With PBEsol ΔSCF on r2SCAN+rVV10 geometries, we obtain for an F atom (bonded to 3 Ta of the surface; one of 2 alike) of reacted NF3 (split into N (on Ta) and 3 × F (on Ta)) on bare Ta(110) slab (adsorbed at an areal density of 0.81/nm²) (remark: not checked against measurements; other products may be lower) a ΔBE(F 1s) vs. F bonded to N in NF3(g) (adsorbate-free surface work function Φ added) of -4.13 eV.